DFT results

| Compound | Case | Functional | Remark | Result |
|---|---|---|---|---|
| (Sr, Ta)-codoped t-Hf$_{0.5}$Zr$_{0.5}$O$_2$ (P42/nmc) with dopants on 3.12% and 6.25% of cation sites, respectively | fully relaxed Zr$_{15}$Hf$_{14}$Ta$_2$SrO$_{64}$ supercell, one special quasi-random structure | HSE06 | not checked against measurements; the tetragonal cell is distorted, and is tetragonal only on average | calculated band gap (counting any defect levels) 5.37 eV |
| bilayer of GaSe-type Ga2SSe (Se-Ga-Ga-S from the bottom) on SnS2 in AbC BccB stacking | anion positions in capital letters, lowest plane first, strained to remove the lattice mismatch | rev-vdW-DF2 | not checked against measurements | calculated band gap 0.61 eV |
| 0°-aligned MgCl$_2$-on-PtSe$_2$ heterobilayer with AbC-BcA stacking order | anion positions in capital letters, lowest plane first, strained to remove the lattice mismatch | optB86b-vdW | not checked against measurements | calculated band gap 1.30 eV |
| layered hexagonal (held flat) AlN with Mg on 12.5% of the cation sites and Hf on 12.5% of the cation sites, with the dopants confined to every second basal plane | fully relaxed Al$_{36}$Mg$_6$Hf$_6$N$_{48}$ supercell | r²SCAN+rVV10 | the same calculation in HSE06 missed its lab check | calculated band gap (counting any defect levels) 1.93 eV |
| bulk wurtzite Al0.86B0.14N | ordered alloy with zigzag chains of the rarer cation, stress-free | HSE06 on r²SCAN+rVV10 geometries | not checked against measurements | calculated band gap 5.92 eV |
| anatase-type TiO$_2$ with Ti-site co-doping by 1 La and 1 Sb per 16 formula units | relaxed to zero stress, lowest-energy configuration sampled, SG P1 | HSE06 on r²SCAN+rVV10 geometries | not checked against measurements; functionals give different space groups | calculated band gap 3.64 eV |
| substoichiometric polar Pca2_1 ZrO$_2$ with uncompensated oxygen vacancies occupying 3.12% of the O sublattice | (111) film at -2% biaxial strain, Zr32O62 cell, lowest unconstrained path found for polarization reversal in 32 formula units | HSE06 on r²SCAN+rVV10 geometries | - | calculated band gap (at the transition state) 2.24 eV |
| antipolar Pbca phase of Hf$_{0.5}$Zr$_{0.5}$O$_2$ with 6.25% Sn substitution on the cation sublattice | film constrained in plane to the (111) net of the polar phase, biaxially strained by -2%, own lowest-energy orientation, alloy modeled by one Hf$_{15}$Zr$_{15}$Sn$_2$O$_{64}$ SQS | HSE06 on r²SCAN+rVV10 geometries | not checked against measurements | calculated band gap (counting any defect levels) 5.59 eV |
| bilayer with HfSe$_2$ below and SnSSe above, AbC BaC stacking, SnSSe layered S-Sn-Se from the bottom | anion positions in capital letters, lowest plane first, strained to remove the lattice mismatch | rev-vdW-DF2 | not checked against measurements | calculated band gap 0.21 eV |
| polar orthorhombic (Pca21) ZrO2 with Er on 6.25% of the cation sites and compensating vacancies on 1.56% of the O sites | clamped to the polar phase's (001) plane at 0% biaxial strain, in its own lowest orientation, one quasi-random Zr30Er2O63 cell | LDA | not checked against measurements; 4f levels left out | calculated band gap (counting any defect levels) 3.31 eV |
| rock-salt MgO with 1 Zn for Mg in 16 formula units | stress-free, space group Im-3m | HSE06 on r²SCAN+rVV10 geometries | not checked against measurements | calculated band gap 6.27 eV |
| polar Pca2₁ Hf$_{0.5}$Zr$_{0.5}$O$_2$ containing Ba on 3.12% of cation sites together with compensating O-site vacancies on 1.56% of O sites | uniform switching through the tetragonal structure, (001) film, ε$_{biax}$ = +1%, one quasirandom Zr$_{16}$Hf$_{15}$BaO$_{63}$ cell | HSE06 on r²SCAN+rVV10 geometries | the tetragonal structure is distorted | calculated band gap (at the transition state) 5.45 eV |
| Al$_{0.75}$Sc$_{0.25}$N in the layered hexagonal phase constrained flat, with anion-site O at 6.25% and compensating cation vacancies at 2.08% of cation sites | film constrained in plane to the (0001) net of the wurtzite phase, equibiaxial strain +2%, alloy modeled by one Al$_{35}$Sc$_{12}$N$_{45}$O$_3$ SQS | HSE06 on r²SCAN+rVV10 geometries | this method missed its lab check | calculated band gap (counting any defect levels) 3.14 eV |
| non-polar orthorhombic (Pbcn) HfO2 with Cr on 12.5% of the cation sites and compensating vacancies on 3.12% of the O sites | stress-free, one quasi-random Hf28Cr4O62 cell | HSE06 on r²SCAN+rVV10 geometries | not checked against measurements | calculated band gap (counting any defect levels) 3.64 eV |
| GaN:Sr,Ge (4.17 and 4.17 cat%, respectively), layered hexagonal structure with the layers fixed flat | fully relaxed Ga$_{44}$Sr$_2$Ge$_2$N$_{48}$ supercell, one special quasi-random structure | HSE06 on r²SCAN+rVV10 geometries | this method missed its lab check | calculated band gap (counting any defect levels) 2.46 eV |
| terbium-doped ZrO$_2$, monoclinic P21/c polymorph, 18.8% cation-site substitution, 4.69% of O sites vacant as compensation | fully relaxed Zr$_{26}$Tb$_6$O$_{61}$ supercell, one special quasi-random structure | HSE06 on r²SCAN+rVV10 geometries | not checked against measurements; 4f levels left out | calculated band gap (counting any defect levels) 5.17 eV |
| wurtzite-structure AlN containing 16.7 at.% calcium and 16.7 at.% titanium relative to total cations | biaxially strained (-2%) (0001) film, single Al$_{32}$Ca$_8$Ti$_8$N$_{48}$ SQS, coherent polarization reversal through the layered hexagonal phase | HSE06 on r²SCAN+rVV10 geometries | - | calculated band gap (at the transition state) 1.71 eV |
| wurtzite Al$_{0.75}$Sc$_{0.25}$N with substitutional Hf (2.08% of cations) and substitutional C (2.08% of anions) | stress-free, one Al$_{35}$Sc$_{12}$HfCN$_{47}$ SQS, homogeneous ferroelectric reversal along the path through the layered-hexagonal nonpolar reference | HSE06 on r²SCAN+rVV10 geometries | - | calculated band gap (at the transition state) 2.93 eV |
| polar o-Hf$_{0.5}$Zr$_{0.5}$O$_2$ co-doped on the cation sublattice with Mg (6.25%) and W (6.25%) | fully relaxed, one Hf$_{14}$Zr$_{14}$Mg$_2$W$_2$O$_{64}$ SQS, uniform shift-across (SA) switching path through Pbcm, O passing through the cation planes | HSE06 on r²SCAN+rVV10 geometries | - | calculated band gap (at the transition state) 3.81 eV |
| wurtzite-structure GaN containing 4.17 at.% beryllium and 4.17 at.% zirconium relative to total cations | fully relaxed Ga$_{44}$Be$_2$Zr$_2$N$_{48}$ supercell, one special quasi-random structure | GGA-PBEsol | the same calculation in HSE06 missed its lab check | calculated band gap (counting any defect levels) 1.97 eV |
| strontium-doped Hf$_{0.5}$Zr$_{0.5}$O$_2$, antipolar orthorhombic phase (Pbca), 3.12% of cation sites doped, 1.56% of oxygen sites vacant as compensation | film constrained in plane to the (111) net of the polar phase, biaxially strained by +2%, own lowest-energy orientation, alloy modeled by one Zr$_{16}$Hf$_{15}$SrO$_{63}$ SQS | HSE06 on r²SCAN+rVV10 geometries | not checked against measurements | calculated band gap (counting any defect levels) 5.44 eV |
| wurtzite-structure ZnO containing 16.7 at.% lithium and 16.7 at.% scandium relative to total cations | stress-free, one Zn$_{32}$Li$_8$Sc$_8$O$_{48}$ SQS, homogeneous ferroelectric reversal along the path through the layered-hexagonal nonpolar reference | HSE06 on r²SCAN+rVV10 geometries | - | calculated band gap (at the transition state) 2.77 eV |
| bilayer of SnSSe (Se-Sn-S from the bottom) on SnSSe (S-Sn-Se from the bottom) in AbC AcB stacking | stacking notation starts at the bottom, capitals mark anions | HSE06 on r²SCAN+rVV10 geometries | not checked against measurements | calculated band gap 1.56 eV |
| α-PbO2-type TiO2 with 1 Lu for Ti and 1 F for O in 16 formula units | lowest arrangement found, stress-free, space group P1 | HSE06 on r²SCAN+rVV10 geometries | not checked against measurements; the α-PbO2-type cell's phonons weren't tested; 4f levels left out | calculated band gap 4.33 eV |